Computed values

* SbNTe (P21/c), +3% biaxial strain in the (001) plane: PET-OMat-S+D3(BJ) (machine-learned potential) (remark: doubtful: it relaxed to a cell whose proportions differ from the given one's by over 8%) strain energy per atom 1.844 meV atom⁻¹, ⟨σ∥⟩ (tension positive) 0.241 GPa
* ordered In0.25Ga0.5Al0.25As (#38), uniaxial strain ε = -1% along [100]: r²SCAN+D4 strain energy per atom 0.816 meV atom⁻¹, axial stress under uniaxial loading (tensile positive) -1.104 GPa